Calculations on F⁻-mediated splitting of Si(OSiH3)F2-OSiH3 (SiO2 model cluster) at its Si–O bond under aqueous conditions (3 additional explicit water molecules, 1 M etchant, associative mechanism) with DLPNO-CCSD(T)/CBS//B3LYP-D4 plus ωB97M-V/SMD solvation (remark: this method missed its lab check; the change with temperature is unreliable) yield a log₁₀(k_TST/s⁻¹) per bond (80 °C, [etchant] = 1 M) of 0.3.
With RPBE ΔSCF on r²SCAN+rVV10 geometries, we obtain for an N atom (bonded to 2 C and Ta; N-C 1.45 Å, N-Ta 2.08 Å) of intact adsorbed Ta(NMe2)5 on Ir(111) (clean surface) (θ = 0.98 nm⁻²) (remark: its lab check passed, but had no case like this; partly dissociated, with a bond stretched by over 18%; the hole is probably overscreened in this small cell; a charge-transfer final state, so the main line may lie higher) a N 1s core-level binding energy (CLBE, Fermi-level reference, aligned to one measured peak) of 397.68 eV.
With ωB97M-V/SMD//B3LYP-D4 with 12 explicit outer waters, we obtain for the aqueous equilibrium [MnCl3(H2O)2]⁻ + Cl⁻ ⇌ [MnCl4]²⁻ + 2 H2O (remark: this method missed its lab check; the method's mean absolute error on like measurements is 1.8 log units) a log K for binding at 25 °C of -4.1 and a standard free energy of reaction (ΔG°_r, 25 °C) of 23.4 kJ/mol.
Calculations on wurtzite Ga0.75Sc0.25N doped with 4.17% Y on the cation sites (relaxed lattice parameters and positions (zero stress), one Ga34Sc12Y2N48 SQS, no configurational averaging) with DFT (LDA) (remark: not checked against measurements) yield a vL along c at constant D of 7.04 km s⁻¹.
With DFT (r2SCAN), we obtain for O_i point defect near the interface of a-SiO2 on a-InGaZnO4 (2.9 Å into the amorphous InGaZnO4 from interface 2, bonded to 2 O + 1 Zn at charge +2, bonded to 1 In + 1 Si + 2 Zn at charge -2) (remark: one site in one model; one charge is only metastable; the glass itself may hold the carrier; its depth differs with its charge; the same calculation in HSE06 missed its lab check) a thermodynamic transition level ε(+2/+1) relative to the valence band maximum of amorphous InGaZnO4 of -0.22 eV.
With hybrid DFT (HSE06), we obtain for an oxygen self-interstitial (O_i) in bixbyite In2O3 (charge -1, spin 1/2, about C1 symmetry, nucleus: In with 7 O at 2.18 to 2.43 Å, 2.43 Å from the atom with the most spin) (remark: this charge is never the stable one; the isotropic part lacks core polarization) an A(¹¹⁵In) principal value (smallest in magnitude) of -47.0 MHz, an A(¹¹⁵In) principal value (second largest in magnitude) of -47.3 MHz and an A(¹¹⁵In) principal value (largest in magnitude) of -50.2 MHz.
Calculations on adsorbed atomic O on the (0001) surface of Ru (space group P63/mmc) (unreconstructed, with the B step (close-packed, with a triangular microfacet), on the vicinal (01-19) surface with terraces 10.5 Å wide on average, between A and B steps in turn, one O per 8.1 Å of step, with O at the step, bonded to 1 Ru of the step's edge) with DFT-PBEsol (remark: not checked against measurements; on a coarse k-mesh; may be a saddle) yield a site energy referenced to the most favourable position at the step of 1.03 eV.
With B2GP-PLYP-D3(BJ)//ωB97X-D3(BJ), we obtain for the gas-phase ion-pair formation e⁻ + MoCp(allyl) → Mo(allyl)⁺ + Cp⁻ + e⁻ (remark: not checked against measurements; a ground state's spin is unsure) a 0 K thermochemical threshold energy of 8.63 eV.
With rev-vdW-DF2//r²SCAN+rVV10, we obtain for the etch step *PtF3 + *F → PtF4(g) (the Pt is an adatom, and takes F from the terrace) on Pt(111) with a terrace F coverage of 3.7 nm⁻² (in-plane supercell area: 1.07 nm2) (remark: not checked against measurements; its electronic state is in doubt) an activation energy of 0.61 eV and a reverse barrier from the adsorbed products of 0.58 eV.
With LAK on r²SCAN geometries, we obtain for an In atom (bonded to 6 O; 2.03 Å from the defect) at an O vacancy (charge +2; the missing O was bonded to 3 In and 1 Ga; nearest metals In at 2.0 Å, Ga at 2.2 Å, In at 2.4 Å, In at 2.8 Å and Zn at 3.5 Å) in low-density a-InGaZnO4 (ρ = 4.75 g/cm³) (remark: such values missed their lab check, which had only other elements; a learned potential made the glass) a ¹¹⁵In quadrupolar coupling constant C_Q of 317 MHz.
Calculations on the reaction Co(Me-amd)2(g) + Al(CH3)3(g) → CoAl(s) + 2 CH3CN(g) + 5/2 C2H4(g) + 2 HCN(g) + 9/2 H2(g) (Me-amd: N,N'-dimethylacetamidinate) with ωB97M(2) with measured sublimation enthalpies and rev-vdW-DF2's formation energy of the solid (remark: the same calculation in ωB97M-V missed its lab check) yield a 298 K reaction enthalpy of 3.92 eV.
Calculations on the reaction O-AlMe(OiPr)* + NH2 → O-Al(OiPr)(CH2)* + NH3 (hydrogen abstraction by a radical; following O-H* + AlMe2(OiPr) → O-AlMe(OiPr)* + CH4; the grafted Al is bonded to one O and one OH of the surface) on OH-terminated α-cristobalite SiO2(101) with 4.9 OH nm⁻² as single silanols (computational cell spanning 1.63 nm^2) with RPBE//r²SCAN+rVV10 (remark: not checked against measurements) yield a reaction energy from separated reactants to separated products of -0.35 eV, a reaction energy ΔE from non-interacting reactants to adsorbed products, desorption not included of -0.68 eV and an energy of desorption of the volatile reaction product of 0.33 eV.